Simulation summary

## WO<sub>3</sub> (amorphous), reaction W-O + HBr → W-Br + H-O of one molecule with one W-O bond, at one 1.7 Å bond picked for a low transition state, with the attacked W bonded to 5 O, and the leaving O to 1 W
r²SCAN+rVV10 results
remark: a learned potential made the glass; its cells are open ones, with large voids
zero-point contribution to the precursor-state energy (referenced to the gas-phase molecule and pristine glass): 0.05 eV

## hydrogenated amorphous silicon carbonitride (SiCN:H) with 21% H (modelled as Si46N32C26H28), reaction Si-H + HBr → Si-Br + H2 of one molecule with one Si-H bond, at one 1.5 Å bond picked as typical, with the attacked Si bonded to H at 1.50, C at 1.78, C at 1.82 and C at 1.97 Å, and the leaving H to 1 Si
r²SCAN+rVV10 results
remark: the glass is a bond-switching model; this glass's gap and easiest reactions may be those of defects
zero-point contribution to the precursor-state energy (referenced to the gas-phase molecule and pristine glass): 0.05 eV
vibrational zero-point term in the reaction energy (starting from the free molecule and the gas-free glass, ending with the by-product as free gas): -0.09 eV

## SnO<sub>2</sub> (amorphous), reaction Sn-O + NH3 → Sn-NH2 + H-O of one molecule with one Sn-O bond, at one 2.05 Å bond picked for a low transition state, with the attacked Sn bonded to 5 O, and the leaving O to 3 Sn at angles of 106° and 126° to the bond
r²SCAN+rVV10 results
remark: a learned potential made the glass; other bonds change too
zero-point contribution to the precursor-state energy (referenced to the gas-phase molecule and pristine glass): 0.18 eV

## amorphous Hf2Si2O5N2, reaction Si-N + H2 → Si-H + H-N of one molecule with one Si-N bond, at one 1.68 Å bond picked for a low transition state, with the attacked Si bonded to 2 O and 2 N, and the leaving N to 2 Si and 1 Hf at angles of 121° and 128° to the bond
r²SCAN+rVV10 results
remark: a learned potential made the glass
zero-point contribution to the precursor-state energy (referenced to the gas-phase molecule and pristine glass): 0.17 eV

## hydrogen-free silicon oxycarbide glass with 9 atomic percent carbon (simulated as Si<sub>42</sub>C<sub>10</sub>O<sub>64</sub>), reaction Si-O + HBr → Si-Br + H-O of one molecule with one Si-O bond, at one 1.65 Å bond picked for a low transition state, with the attacked Si bonded to 3 O and 1 C, and the leaving O to 2 Si at an angle of 92° to the bond
r²SCAN+rVV10 results
remark: the glass is a bond-switching model
zero-point contribution to the precursor-state energy (referenced to the gas-phase molecule and pristine glass): 0.04 eV
zero-point vibrational energy correction to the reaction energy (isolated molecule and bare glass as reactants): 0.14 eV

## Si<sub>4</sub>O<sub>5</sub>N<sub>2</sub> (amorphous), reaction Si-O + HBr → Si-Br + H-O of one molecule with one Si-O bond, at one 1.64 Å bond picked for a low transition state and for a low product, with the attacked Si bonded to 3 O and 1 N, and the leaving O to 2 Si at an angle of 94° to the bond
r²SCAN+rVV10 results
remark: a learned potential made the glass
zero-point contribution to the precursor-state energy (referenced to the gas-phase molecule and pristine glass): 0.05 eV
zero-point vibrational energy correction to the reaction energy (isolated molecule and bare glass as reactants): 0.15 eV

## CH<sub>2</sub>-bridged OSG (SiCOH) with CH<sub>2</sub> at 25% of the bridging sites (modeled as Si<sub>32</sub>C<sub>16</sub>O<sub>48</sub>H<sub>32</sub>), reaction Si-C + HBr → Si-Br + H-C of one molecule with one Si-C bond, at one 1.84 Å bond picked as typical, with the attacked Si bonded to 3 O and 1 C, and the leaving C to 2 H and 2 Si at angles of 110°, 110° and 110° to the bond
r²SCAN+rVV10 results
remark: the glass is a bond-switching model
zero-point contribution to the precursor-state energy (referenced to the gas-phase molecule and pristine glass): 0.04 eV
ZPE correction to the TS energy (relative to the gas-phase molecule and the empty glass): 0.08 eV
zero-point vibrational energy correction to the reaction energy (isolated molecule and bare glass as reactants): 0.15 eV

## SiOCN (amorphous, 11 at% H, model formula Si<sub>40</sub>O<sub>40</sub>N<sub>18</sub>C<sub>10</sub>H<sub>14</sub>), reaction Si-C + HBr → Si-Br + H-C of one molecule with one Si-C bond, at one 2.03 Å bond picked for a low transition state, with the attacked Si bonded to 1 O, 1 N and 2 C, and the leaving C to 4 Si at angles of 99°, 115° and 116° to the bond
r²SCAN+rVV10 results
remark: the glass is a bond-switching model
zero-point contribution to the precursor-state energy (referenced to the gas-phase molecule and pristine glass): 0.04 eV
zero-point vibrational energy correction to the reaction energy (isolated molecule and bare glass as reactants): 0.17 eV

## Si<sub>40</sub>O<sub>70</sub> model of amorphous SiOₓ with x = 1.75, reaction Si-Si + HBr → Si-Br + H-Si of one molecule with one Si-Si bond, at one 2.38 Å bond picked as typical, with the attacked Si bonded to 3 O and 1 Si, and the leaving Si to 3 O and 1 Si at angles of 107°, 108° and 118° to the bond
r²SCAN+rVV10 results
remark: the glass is a bond-switching model
zero-point contribution to the precursor-state energy (referenced to the gas-phase molecule and pristine glass): 0.05 eV
zero-point vibrational energy correction to the reaction energy (isolated molecule and bare glass as reactants): 0.13 eV

## B/P co-doped amorphous silica (3 B and 2 P per 14 Si, Si<sub>28</sub>B<sub>6</sub>P<sub>4</sub>O<sub>75</sub> supercell), reaction B-O + CH3OH → B-OCH3 + H-O of one molecule with one B-O bond, at one 1.38 Å bond picked for a low transition state, with the attacked B bonded to 3 O, and the leaving O to 1 B and 1 Si at an angle of 127° to the bond
r²SCAN+rVV10 results
remark: the glass is a bond-switching model
zero-point contribution to the precursor-state energy (referenced to the gas-phase molecule and pristine glass): 0.07 eV
ZPE correction to the TS energy (relative to the gas-phase molecule and the empty glass): -0.06 eV
zero-point vibrational energy correction to the reaction energy (isolated molecule and bare glass as reactants): 0.05 eV

## silicon-rich hydrogenated amorphous silicon nitride (SiN:H) with 13% H (modelled as Si52N56H16), reaction Si-H + H2 → Si-H + H2 of one molecule with one Si-H bond, at one 1.49 Å bond picked as typical, with the attacked Si bonded to 1 H, 1 N and 2 Si, and the leaving H to 1 Si
r²SCAN+rVV10 results
remark: the glass is a bond-switching model
zero-point contribution to the precursor-state energy (referenced to the gas-phase molecule and pristine glass): 0.15 eV

## amorphous Ta2O5, reaction Ta-O + HBr → Ta-Br + H-O of one molecule with one Ta-O bond, at one 2.01 Å bond picked for a low transition state, with the attacked Ta bonded to 5 O, and the leaving O to 3 Ta at angles of 100° and 141° to the bond
r²SCAN+rVV10 results
remark: a learned potential made the glass
zero-point contribution to the precursor-state energy (referenced to the gas-phase molecule and pristine glass): 0.07 eV

## borosilicate glass with an atomic ratio B:Si = 4:15 (modeled as Si<sub>30</sub>B<sub>8</sub>O<sub>72</sub>), reaction Si-O + H2 → Si-H + H-O of one molecule with one Si-O bond, at one 1.63 Å bond picked as typical, with the attacked Si bonded to 4 O, and the leaving O to 2 Si at an angle of 124° to the bond
r²SCAN+rVV10 results
remark: the glass is a bond-switching model
zero-point contribution to the precursor-state energy (referenced to the gas-phase molecule and pristine glass): 0.02 eV
ZPE correction to the TS energy (relative to the gas-phase molecule and the empty glass): 0.13 eV
zero-point vibrational energy correction to the reaction energy (isolated molecule and bare glass as reactants): 0.23 eV